Computed values

Crystal	Case	Theory	Remark	Result
pre-reaction complex in the gas-phase reaction of HfI4 with Si(OCH3)(OSiH3)3 to give Hf(OSi(OSiH3)3)I3 and CH3I	singlet; second reactant: a molecular model of a methoxy group; surface modeled: silica	ωB97X-D3(BJ)	-	C–I distance (bond formed in the reaction) 3.77 Å; MBO(C–I) for the bond formed during the reaction 0.00
the aqueous cleavage of the Si-O bond of Si(OSiH3)2(OH)-OSiH3 (a cluster model of SiO2) by NH2O⁻	3 further explicit waters, etchant at 1 mol/L, associative path	LC-ωPBE-D3(BJ)/SMD//B3LYP-D4	this method missed its lab check; the change with temperature is unreliable; B3LYP-D4 and ωB97M-V disagree, so the saddle may be misplaced; a lower path may exist	lg(k/s⁻¹) per bond from Eyring theory at 80 °C and c(etchant) = 1 mol/L 2.5
Si2H6 on the Si-precovered (16.9 atoms nm⁻²), Si-terminated tetragonal MoSi2(112) surface	supercell area of 1.24 nm²	rev-vdW-DF2	the surface itself rearranges; the layer rearranges into a lower form than its reference; the layer has a lower arrangement that the search missed	adsorbate net charge from Bader charge analysis -0.05 e; adsorption-induced work function change -0.02 eV; highest unscaled harmonic adsorbate frequency ω_max 2157 cm-1
the reaction Al(C2H5)3* → Al(C2H5)2* + C2H5* on Al-terminated RuAl(100) precovered with 4.7 C2H5 per nm²	1.07 nm² cell	r²SCAN+rVV10//rev-vdW-DF2	the same calculation in rev-vdW-DF2 missed its lab check on clean surfaces' barriers; the barrier may be too high, as the path starts above the reactants' lowest state; the layer rearranges into a higher form than its reference, and a lower one may exist; it binds differently on the clean surface	TS energy shift, covered minus clean surface, gas-referenced 1.81 eV